crystal & system & functional & remark & ¹⁷O quadrupolar coupling constant C_Q [MHz] & quadrupolar asymmetry parameter η_Q \\
\hline
am-InGaZnO4 & O atom (bonded to 1 In, 1 Ga and 1 Zn; 3.24 Å from the defect) at an O vacancy (charge 0; the missing O was bonded to 2 Ga and 1 Zn; nearest metals In at 2.1 Å, Zn at 2.1 Å, Ga at 2.2 Å, Ga at 2.9 Å and In at 3.2 Å) & r2SCAN meta-GGA & such values missed their lab check; a learned potential made the glass; the sign means little, as η is near 1 & 5.37 & 0.97 \\